Simulation summary

ωB97X-D3(BJ) gives the gas-phase ligand exchange Co(Me-amd)2 + AlH3 → CoH(Me-amd) + AlH2(Me-amd) (Me-amd: N,N'-dimethylacetamidinate) a Co-H distance (new bond in the first product) of 1.59 Å, a Co-H Mayer bond order (new bond in the first product) of 0.96, a Hirshfeld charge on the Co in the first product of 0.35 e, a Al-N distance (new bond in the second product) of 1.93 Å, a Al-N Mayer bond order (new bond in the second product) of 1.31 and a Hirshfeld charge on the Al in the second product of 0.39 e.

ωB97X-D3(BJ) predicts that the gas-phase ligand exchange CoCl2 + SiH2Cl2 → CoHCl + SiHCl3 has a Co-H distance (new bond in the first product) of 1.57 Å, a Co-H Mayer bond order (new bond in the first product) of 0.96, a Hirshfeld charge on the Co in the first product of 0.47 e, a Si-Cl distance (new bond in the second product) of 2.03 Å, a Si-Cl Mayer bond order (new bond in the second product) of 1.22 and a Hirshfeld charge on the Si in the second product of 0.35 e.